First-principles data

At the r2SCAN+U level, the (201) surface of LiNi2Fe3O4(BO3)2 [Pbam] (remark: may be polar) shows a surface energy of 0.97 J/m².